Simulation summary

- HfSnPt2Se8 (P2/m), -1.5% biaxial strain in the (001) plane: rev-vdW-DF2 V/N 23 Å^3/atom
- SrCa4Mg (P4/mmm): HISS V/N 43 Å^3/atom